DFT results

With r²SCAN, we obtain for the point defect V_Ta⁰ in TiTaSi2 in #187 (36-atom cell) a mean outward shift of the defect site's first shell of neighbours of -0.100 Å and a largest shift of a host atom of 0.160 Å. With GGA-PBEsol, we obtain for the point defect V_N⁰ (next to 3 Ge and 1 Mg) in MgGeN2 in #156 (36-atom cell) a mean outward shift of the defect site's first shell of neighbours of -0.017 Å and a largest shift of a host atom of 0.057 Å. Calculations on the point defect V_Zn⁰ in Mg3ZnS4 in #65 (32-atom cell) with GGA-PBEsol yield a mean outward shift of the defect site's first shell of neighbours of 0.098 Å and a largest shift of a host atom of 0.103 Å. Calculations on the point defect V_Fe⁰ in beta-FeTe (32-atom cell) with r2SCAN+rVV10 yield a mean outward shift of the defect site's first shell of neighbours of -0.036 Å and a largest shift of a host atom of 0.155 Å.